Computed values

rhombohedral C4MoTi2Zr (R3m), neutral Mo on the Zr site (MoZr), 32-atom cell, from the pure elements / HSE06 (remark: doubtful: it includes the strain energy of another functional's geometry) / formation energy: 2.2 eV
TaNbMo4P6 (P-6m2), neutral Mo-on-Nb antisite, 48-atom cell, from the pure elements / PBEsol / formation energy: 0.6 eV